Calculations on N on O's site in HfSiO4 [I41/amd] (net spin 1 μB at charge +4 and 2 μB at charge +3) with r2SCAN meta-GGA (remark: it has rearranged away from the named sites; the same atoms are lower as another defect; one charge is never the lowest (negative U); the spin is unsure) yield a generalised configuration coordinate offset ΔQ between the +4 and +3 charge states of 10.04 amu^½ Å and a maximum ionic displacement between the +4 and +3 charge states of 1.23 Å.

Calculations on (Y, P) co-doped monoclinic HfO2 (P21/c) with 6.25% Y and 6.25% P on the cation sites (no applied stress, one SQS realization with cell contents Hf28Y2P2O64) with r2SCAN+rVV10 yield a crystal density of 9.306 g/cm3 and an effective polar phonon frequency of 341 cm^-1.

With RPBE on rescaled r2SCAN geometries, we obtain for an unsupported nanowire of diameter 1.59 nm with its axis along [0001], made of WC (tungsten carbide) [P-6m2, no. 187] (longitudinal transport at 300 K, one 54-atom W27C27 unit per period) (remark: not checked against measurements; functionals differ widely on its moments) a ballistic conductance of 17.5 G₀, a ballistic conductance per unit cross-sectional area of 0.672 ×10¹⁵ S/m², a ballistic conductance per unit area relative to bulk of 2.94, a conductivity ratio σ/σ_bulk assuming equal, constant relaxation times of 1.87 and a ratio of majority-spin to total ballistic conductance of 51 %.

Calculations on an O atom (bonded to 2 In and 1 Ga at 1.86 to 2.22 Å) in a-InGaZnO (In:Ga:Zn = 2:1:3) (melt-quench model no. 4, without defects) with r2SCAN meta-GGA (remark: such values missed their lab check; a learned potential made the glass) yield a NQCC C_Q for ¹⁷O of 3.83 MHz and a η (EFG) of 0.53.

With RPBE on r2SCAN geometries, we obtain for a Rh_i center in TiB2 (titanium boride) [P6/mmm, no. 191] (remark: not checked against measurements; may not be converged with the cell's size; it pushes an atom of B off its site) a solution energy of Rh relative to bulk Rh of 9.25 eV.

Calculations on the band of the symmetric Ir-O stretch of O bonded to C and Ir (mixed with the C-C stretch of CH3 bonded to C; one mode per cell) at the reacting site after the step Si-H* + Ir(acac)3 → Si-Ir(acac)2* + Hacac on Si(100)-(2×1)-H phase with all dimers doubly occupied as H–Si–Si–H (computational cell 1.2 nm² in area) with DFT (PBEsol) (remark: the product may have lower forms) yield a mean bond distance of the stretching bonds of 1.995 Å.

With HSE06 hybrid DFT, we obtain for F_O-Sc_Mg in MgO (magnesium oxide) (charge 0, spin 1, about Cs symmetry, nucleus: O with 5 Mg at 2.05 to 2.11 Å and 1 Sc at 2.26 Å, 2.26 Å from the atom with the most spin) (remark: the ground state is unsure) a ¹⁷O A-tensor eigenvalue of smallest magnitude of -5.78 MHz, a ¹⁷O principal hyperfine coupling constant (middle by magnitude) of -6.79 MHz, a principal component of A(¹⁷O) with the largest absolute value of -9.15 MHz and a core-polarization contribution to the ¹⁷O isotropic hyperfine coupling constant of 0.59 MHz.

With transition-state theory on PBEsol with r2SCAN+rVV10's prefactor, we obtain for Al/Al(111), single adatom at a B-type step with alternating Al and Zn edge atoms (remark: the same calculation in r2SCAN+rVV10 missed its lab check on barriers; the adatom is metastable, as it's lower once it enters or rearranges the surface; the added element's arrangement is assumed) a k_terrace per path for hopping (T = 25 °C) of 4.9e+10 s⁻¹ and a k_terrace per path for hopping (T = 100 °C) of 1.1e+11 s⁻¹.

With PBE0-D3(BJ)/SMD//B3LYP-D4 with no outer waters, we obtain for the aqueous conversion of [WO2(C2H2O3)(OH)]⁻ (distorted square pyramidal, singlet, ligand bound by 1 alcohol O and 1 carboxyl O) to [WO2(C2H2O3)(OH)(H2O)]⁻ (octahedral, singlet, ligand bound by 1 alcohol O and 1 carboxyl O) (balanced by liquid water; ligand, in any protonation state: glycolate) (remark: not checked against measurements) a standard free energy change ΔG° at 25 °C of 20.6 kJ mol⁻¹.

Calculations on the gas-phase formation of SnBrCl3 and HCl from SnCl4 and HBr by protonolysis with PBE0-D3(BJ)//ωB97X-D3(BJ) (remark: the same calculation in ωB97M-V missed its lab check on activation energies) yield an activation enthalpy at 298 K relative to the separated reactants on the singlet surface of 52.5 kJ mol⁻¹.

Calculations on N-on-O substitutional defect near the amorphous SiO2/amorphous InGaZnO4 heterointerface (0.8 Å deep in the a-InGaZnO4 layer measured from interface 1, bonded to 1 Ga, 1 In and 1 Si) with HSE06 hybrid DFT (remark: one site in one model; a metastable level; the glass itself may hold the carrier; includes a wider rearrangement of the stack; this method missed its lab check; includes rebonding) yield a mass-weighted structural difference between the equilibrium geometries in charge states +1 and 0 of 12.2 amu^½ Å.

With DFT (PBEsol), we obtain for the band of the antisymmetric Hf-O stretch of OH bonded to three Hf (mixed with the antisymmetric Hf-O stretch of OH bonded to two Hf; one mode per cell) at the reacting site after the step O-H* + HfCl4 → O-HfCl3* + HCl on hydroxylated m-HfO2(001) with 7.6 bridging OH/nm² (computational cell 1.1 nm² in area) (remark: not checked against measurements; the product may have lower forms; less sure, as it couples to atoms that were held; rough, from few k-points) an in-plane infrared intensity I_x + I_y per cell of 5.3 km/mol.

With DD-RSH-CAM, we obtain for Ti on Al's site in InAl3As4 [P-43m] (an ordered alloy) (remark: less sure for a partly filled d or f shell; this method missed its lab check) a transition level ε(0/+) measured from the VBM of 0.31 eV, a donor ionization energy (0/+) of 1.94 eV, an acceptor ionization energy (-/0) of 1.55 eV and a transition level ε(-/0) measured down from the CBM of 0.71 eV.

With ωB97M-V/SMD//B3LYP-D4, we obtain for the fifth intermediate in the aqueous cleavage of the Si-N bond of SiF3-N(SiH3)2 (a cluster model of silicon nitride) by H2O2 (keeping its O-O bond) (3 further explicit waters, etchant at 1 mol/L, associative path; at this point: adduct) a Si–N(leaving group) Wiberg bond index of 0.44, a charge of the central Si in Knizia's intrinsic atomic orbital scheme of 1.92 e and an IAO charge q(N) of the leaving atom of -1.08 e.

With DFT-LDA, we obtain for perovskite CaTiO3 with 4 La for Ca and 4 Sc for Ti in 8 formula units (one quasi-random cell, stress-free, space group P1, pseudocubic axes a ≤ b ≤ c, single domain at 0 K and fixed strain) (remark: the same calculation in r2SCAN+rVV10 missed its lab check; the perovskite cell's tilts and polarity may come from its cation order; functionals disagree over twofold along one direction; the cell is polar, so this may be a frozen ferroelectric's response; r2SCAN+rVV10 overestimates undoped CaTiO3's permittivity) a Tr(ε_static)/3 of 110, a static dielectric constant ε_0 in the a direction of 150, a static dielectric tensor component ε_bb of 51.1 and a static permittivity parallel to the c axis of 128.

Calculations on the 108 O atoms in a-InGaO (In:Ga = 1:1) (melt-quench model no. 8, without defects) with r2SCAN meta-GGA (remark: such values missed their lab check; a learned potential made the glass) yield an average magnitude of the ¹⁷O quadrupole coupling constant C_Q over all O atoms of 4.10 MHz, a mean absolute ¹⁷O quadrupolar coupling constant C_Q over the 70 sites coordinated by 3 metal atoms of 4.81 MHz and a mean absolute ¹⁷O quadrupolar coupling constant C_Q over the 37 sites coordinated by 4 metal atoms of 2.73 MHz.